Simulation summary

r2SCAN+rVV10 run on trifluorosulfonium tetrafluoroborate(100) surface (P23) finished: surface energy per unit area = 0.1 J/m2